Calculated properties

- MgSnO3 (R32), -2.4% uniaxial strain along [11-20]: DFT-PBEsol average transverse strain 0.764 %
- ordered In0.5Ga0.375Al0.125N (P3m1): MACE-MPA-0 (machine-learned potential) E_f -0.28 eV atom⁻¹
- BaCaZr2O6 (P4/mmm): DFT-PBEsol (remark: doubtful: it includes the strain energy of another functional's geometry) E_f -3.29 eV atom⁻¹
- W, -1.5% (001) biaxial strain: GFN1-xTB (tight binding) E_strain 10.06 meV atom⁻¹, average in-plane stress (σxx + σyy)/2 (tensile > 0) -6.441 GPa
- Al2PSb (P3m1), -1.5% uniaxial strain along [11-20]: PET-OMAD-S+D3(BJ) (machine-learned potential) E_strain 1.354 meV atom⁻¹, longitudinal stress in uniaxial tension (+) or compression (−) -1.197 GPa
- In6P5As (Cm), +2% uniaxial strain along [001]: GFN1-xTB (tight binding) mean atomic volume 27.0 Å³/atom
- HfPtS2Se2 (Pm): PBE+D3(BJ) (remark: without LO-TO splitting) ω_max(Γ) 327 cm^-1
- Cd2TiSiO6 (Fm-3m): DFT-r2SCAN E_f -2.26 eV atom⁻¹
- tetragonal FeTe: rev-vdW-DF2 net magnetization 0.98 Bohr magnetons per atom
- CaCuP (P63/mmc), -0.75% (0001) biaxial strain: DFT-PBE (remark: doubtful) DOS within ~0.2 eV of EF 0.124 states/eV per atom
- SnSc2Se4, nanosheet: DFT-HSE06 (remark: doubtful) ionization potential (IP) 5.52 eV
- wurtzite InAs (P63mc), +1% uniaxial strain along [1-100]: PET-OMAD-S (machine-learned potential) E_strain 0.551 meV atom⁻¹, longitudinal stress in uniaxial tension (+) or compression (−) 0.627 GPa
- YAl2N3 (P-3m1): DFT-r2SCAN theoretical Eg^dir 1.817 eV
- TiSi (Cmmm), +3% biaxial strain in the (001) plane: DFT-PBE lowest zone-center optical phonon frequency (negative if imaginary) 124.7 cm^-1
- Pt2Cu2Al (I4/mmm): DFT-PBEsol DOS within ~0.2 eV of EF 0.220 states/eV per atom
- 2H-WSe2 (P63/mmc), at 3 GPa: HSE06@PBE theoretical band gap 1.09 eV [measured: WSe2 (2H, P63/mmc) at ambient pressure: band gap 1.2 eV (bulk, indirect)]